Computed values

According to r²SCAN+rVV10, As3 Sb1 Sn2 Zn2 (C2, no. 5) has a rms displacement at 298 K (Zn, a) of 0.114 Å, a rms displacement at 298 K (Zn, b) of 0.116 Å, a rms displacement at 298 K (Zn, c) of 0.115 Å, a rms displacement at 298 K (Sn, a) of 0.098 Å, a rms displacement at 298 K (Sn, b) of 0.101 Å and a rms displacement at 298 K (Sn, c) of 0.101 Å.

At the r²SCAN+rVV10 level, Al1 Ca2 In1 Se5 (Cmc2$_{1}$, no. 36) shows a rms displacement at 298 K (Ca, a) of 0.104 Å, a rms displacement at 298 K (Ca, b) of 0.136 Å, a rms displacement at 298 K (Ca, c) of 0.142 Å, a rms displacement at 298 K (In, a) of 0.094 Å, a rms displacement at 298 K (In, b) of 0.119 Å and a rms displacement at 298 K (In, c) of 0.118 Å.

At the r2SCAN meta-GGA level, Au1 F4 (Fdd2, no. 43) shows a rms displacement at 298 K (Au, a) of 0.107 Å, a rms displacement at 298 K (Au, b) of 0.101 Å, a rms displacement at 298 K (Au, c) of 0.129 Å, a rms displacement at 298 K (F, a) of 0.160 Å, a rms displacement at 298 K (F, b) of 0.157 Å and a rms displacement at 298 K (F, c) of 0.153 Å.

According to r²SCAN+rVV10, In2 Mn1 S1 Se3 (P1, no. 1) has a rms displacement at 298 K (Se, a) of 0.119 Å, a rms displacement at 298 K (Se, b) of 0.121 Å, a rms displacement at 298 K (Se, c) of 0.120 Å, a rms displacement at 298 K (S, a) of 0.125 Å, a rms displacement at 298 K (S, b) of 0.119 Å and a rms displacement at 298 K (S, c) of 0.119 Å.

At the r2SCAN meta-GGA level, Al2 Ba1 O7 Sb2 (R32, no. 155) shows a rms displacement at 298 K (Ba, c) of 0.102 Å, a rms displacement at 298 K (Ba, perpendicular to c) of 0.113 Å, a rms displacement at 298 K (Al, c) of 0.102 Å, a rms displacement at 298 K (Al, perpendicular to c) of 0.087 Å, a rms displacement at 298 K (Sb, c) of 0.096 Å and a rms displacement at 298 K (Sb, perpendicular to c) of 0.096 Å.

According to r²SCAN+rVV10, Al1 In1 Mn1 Se4 (I-4, no. 82) has a rms displacement at 298 K (Mn, c) of 0.130 Å, a rms displacement at 298 K (Mn, perpendicular to c) of 0.121 Å, a rms displacement at 298 K (In, c) of 0.120 Å, a rms displacement at 298 K (In, perpendicular to c) of 0.114 Å, a rms displacement at 298 K (Al, c) of 0.105 Å and a rms displacement at 298 K (Al, perpendicular to c) of 0.119 Å.

At the r2SCAN meta-GGA level, orthorhombic lutetium tungstate shows a rms displacement at 298 K (O, a) of 0.167 Å, a rms displacement at 298 K (O, b) of 0.170 Å and a rms displacement at 298 K (O, c) of 0.164 Å.

At the r2SCAN meta-GGA level, Cr1 Ge1 Mn2 S6 (R3, no. 146) shows a rms displacement at 298 K (Mn, c) of 0.087 Å, a rms displacement at 298 K (Mn, perpendicular to c) of 0.084 Å, a rms displacement at 298 K (Cr, c) of 0.081 Å, a rms displacement at 298 K (Cr, perpendicular to c) of 0.079 Å, a rms displacement at 298 K (Ge, c) of 0.102 Å and a rms displacement at 298 K (Ge, perpendicular to c) of 0.097 Å.

According to r2SCAN meta-GGA, Mg1 S2 Zn1 (Cm, no. 8) has a rms displacement at 298 K (S, a) of 0.099 Å, a rms displacement at 298 K (S, b) of 0.100 Å and a rms displacement at 298 K (S, c) of 0.099 Å.

At the r2SCAN meta-GGA level, V4MoS8 (P63/mmc) shows a rms displacement at 298 K (V, c) of 0.066 Å, a rms displacement at 298 K (V, perpendicular to c) of 0.063 Å, a rms displacement at 298 K (Mo, c) of 0.060 Å, a rms displacement at 298 K (Mo, perpendicular to c) of 0.068 Å, a rms displacement at 298 K (S, c) of 0.071 Å and a rms displacement at 298 K (S, perpendicular to c) of 0.071 Å.

At the r2SCAN meta-GGA level, F4 H1 K1 O1 Te1 (P2$_{1}$, no. 4) shows a rms displacement at 298 K (Te, a) of 0.131 Å, a rms displacement at 298 K (Te, b) of 0.149 Å, a rms displacement at 298 K (Te, c) of 0.138 Å, a rms displacement at 298 K (O, a) of 0.138 Å, a rms displacement at 298 K (O, b) of 0.199 Å and a rms displacement at 298 K (O, c) of 0.147 Å.

At the r²SCAN+rVV10 level, CdSnSbAs (Cc) shows a rms displacement at 298 K (Cd, a) of 0.143 Å, a rms displacement at 298 K (Cd, b) of 0.143 Å, a rms displacement at 298 K (Cd, c) of 0.145 Å, a rms displacement at 298 K (Sn, a) of 0.116 Å, a rms displacement at 298 K (Sn, b) of 0.116 Å and a rms displacement at 298 K (Sn, c) of 0.111 Å.

According to r²SCAN+U, NiV3O8 (P1) has a rms displacement at 298 K (O, a) of 0.085 Å, a rms displacement at 298 K (O, b) of 0.082 Å and a rms displacement at 298 K (O, c) of 0.083 Å.

According to r2SCAN meta-GGA, Hg1 Mg1 S2 (Pmc2$_{1}$, no. 26) has a rms displacement at 298 K (Mg, a) of 0.122 Å, a rms displacement at 298 K (Mg, b) of 0.123 Å, a rms displacement at 298 K (Mg, c) of 0.125 Å, a rms displacement at 298 K (Hg, a) of 0.159 Å, a rms displacement at 298 K (Hg, b) of 0.164 Å and a rms displacement at 298 K (Hg, c) of 0.164 Å.

At the r²SCAN+rVV10 level, MgZnSn2As4 (I-4) shows a rms displacement at 298 K (Mg, c) of 0.118 Å, a rms displacement at 298 K (Mg, perpendicular to c) of 0.117 Å, a rms displacement at 298 K (Zn, c) of 0.118 Å, a rms displacement at 298 K (Zn, perpendicular to c) of 0.118 Å, a rms displacement at 298 K (Sn, c) of 0.098 Å and a rms displacement at 298 K (Sn, perpendicular to c) of 0.103 Å.

According to r²SCAN+rVV10, Cd1 Cu2 Ge1 S1 Te3 (Cm, no. 8) has a rms displacement at 298 K (S, a) of 0.104 Å, a rms displacement at 298 K (S, b) of 0.109 Å and a rms displacement at 298 K (S, c) of 0.100 Å.

At the r²SCAN+rVV10 level, CrTeS (P3m1) shows a rms displacement at 298 K (Cr, c) of 0.103 Å, a rms displacement at 298 K (Cr, perpendicular to c) of 0.089 Å, a rms displacement at 298 K (Te, c) of 0.100 Å, a rms displacement at 298 K (Te, perpendicular to c) of 0.102 Å, a rms displacement at 298 K (S, c) of 0.112 Å and a rms displacement at 298 K (S, perpendicular to c) of 0.087 Å.

According to r²SCAN+rVV10, Ga1 In1 S1 Se3 Zn1 (P1, no. 1) has a rms displacement at 298 K (Zn, a) of 0.114 Å, a rms displacement at 298 K (Zn, b) of 0.115 Å, a rms displacement at 298 K (Zn, c) of 0.115 Å, a rms displacement at 298 K (In, a) of 0.106 Å, a rms displacement at 298 K (In, b) of 0.105 Å and a rms displacement at 298 K (In, c) of 0.109 Å.

At the r²SCAN+rVV10 level, Cd1 Hg1 S2 (Pna2$_{1}$, no. 33) shows a rms displacement at 298 K (Hg, a) of 0.183 Å, a rms displacement at 298 K (Hg, b) of 0.184 Å, a rms displacement at 298 K (Hg, c) of 0.189 Å, a rms displacement at 298 K (Cd, a) of 0.147 Å, a rms displacement at 298 K (Cd, b) of 0.146 Å and a rms displacement at 298 K (Cd, c) of 0.151 Å.

At the r²SCAN+rVV10 level, Nd$_{2}$(C$_{3}$H$_{2}$O$_{6}$)$_{3}$·6H$_{2}$O (R32, no. 155) shows a rms displacement at 298 K (O, c) of 0.153 Å and a rms displacement at 298 K (O, perpendicular to c) of 0.149 Å.

According to r2SCAN meta-GGA, Hg2ZnS3 (Cmc21) has a rms displacement at 298 K (S, a) of 0.118 Å, a rms displacement at 298 K (S, b) of 0.118 Å and a rms displacement at 298 K (S, c) of 0.119 Å.

At the r2SCAN meta-GGA level, O3 S4 Sr3 V2 (P6$_{3}$, no. 173) shows a rms displacement at 298 K (Sr, c) of 0.121 Å, a rms displacement at 298 K (Sr, perpendicular to c) of 0.112 Å, a rms displacement at 298 K (V, c) of 0.085 Å, a rms displacement at 298 K (V, perpendicular to c) of 0.095 Å, a rms displacement at 298 K (O, c) of 0.127 Å and a rms displacement at 298 K (O, perpendicular to c) of 0.119 Å.

At the r²SCAN+rVV10 level, MgSnAsP (Cc) shows a rms displacement at 298 K (Mg, a) of 0.115 Å, a rms displacement at 298 K (Mg, b) of 0.115 Å, a rms displacement at 298 K (Mg, c) of 0.119 Å, a rms displacement at 298 K (Sn, a) of 0.101 Å, a rms displacement at 298 K (Sn, b) of 0.102 Å and a rms displacement at 298 K (Sn, c) of 0.097 Å.

At the r²SCAN+rVV10 level, CdAlSbSe (R3m) shows a rms displacement at 298 K (Se, c) of 0.110 Å and a rms displacement at 298 K (Se, perpendicular to c) of 0.122 Å.

According to r²SCAN+rVV10, Cu2 Ge1 S1 Te3 Zn1 (Cm, no. 8) has a rms displacement at 298 K (Ge, a) of 0.099 Å, a rms displacement at 298 K (Ge, b) of 0.096 Å, a rms displacement at 298 K (Ge, c) of 0.095 Å, a rms displacement at 298 K (Te, a) of 0.102 Å, a rms displacement at 298 K (Te, b) of 0.098 Å and a rms displacement at 298 K (Te, c) of 0.100 Å.

According to r2SCAN meta-GGA, Ba1 O8 P2 Pt1 (C2/m, no. 12) has a rms displacement at 298 K (P, a) of 0.069 Å, a rms displacement at 298 K (P, b) of 0.064 Å, a rms displacement at 298 K (P, c) of 0.070 Å, a rms displacement at 298 K (O, a) of 0.100 Å, a rms displacement at 298 K (O, b) of 0.101 Å and a rms displacement at 298 K (O, c) of 0.091 Å.

At the r²SCAN+rVV10 level, Cd1 Mg1 Te2 (P3m1, no. 156) shows a rms displacement at 298 K (Mg, c) of 0.151 Å, a rms displacement at 298 K (Mg, perpendicular to c) of 0.147 Å, a rms displacement at 298 K (Cd, c) of 0.160 Å, a rms displacement at 298 K (Cd, perpendicular to c) of 0.157 Å, a rms displacement at 298 K (Te, c) of 0.137 Å and a rms displacement at 298 K (Te, perpendicular to c) of 0.138 Å.

According to r2SCAN meta-GGA, F1 Ir1 O2 (Cc, no. 9) has a rms displacement at 298 K (F, a) of 0.080 Å, a rms displacement at 298 K (F, b) of 0.082 Å and a rms displacement at 298 K (F, c) of 0.079 Å.

At the r2SCAN meta-GGA level, Ag2 Ba1 S3 Se1 V1 (P1, no. 1) shows a rms displacement at 298 K (S, a) of 0.130 Å, a rms displacement at 298 K (S, b) of 0.125 Å and a rms displacement at 298 K (S, c) of 0.133 Å.

According to r2SCAN meta-GGA, alpha-AgVO3 (C2/c) has a rms displacement at 298 K (Ag, a) of 0.167 Å, a rms displacement at 298 K (Ag, b) of 0.177 Å, a rms displacement at 298 K (Ag, c) of 0.165 Å, a rms displacement at 298 K (V, a) of 0.140 Å, a rms displacement at 298 K (V, b) of 0.144 Å and a rms displacement at 298 K (V, c) of 0.108 Å.

According to r²SCAN+rVV10, Al1 Ba2 La1 S5 (Cmc2$_{1}$, no. 36) has a rms displacement at 298 K (Ba, a) of 0.089 Å, a rms displacement at 298 K (Ba, b) of 0.116 Å, a rms displacement at 298 K (Ba, c) of 0.106 Å, a rms displacement at 298 K (La, a) of 0.079 Å, a rms displacement at 298 K (La, b) of 0.104 Å and a rms displacement at 298 K (La, c) of 0.103 Å.

At the r²SCAN+rVV10 level, SnGeTe2 (Pm) shows a rms displacement at 298 K (Sn, a) of 0.119 Å, a rms displacement at 298 K (Sn, b) of 0.116 Å, a rms displacement at 298 K (Sn, c) of 0.120 Å, a rms displacement at 298 K (Ge, a) of 0.133 Å, a rms displacement at 298 K (Ge, b) of 0.138 Å and a rms displacement at 298 K (Ge, c) of 0.128 Å.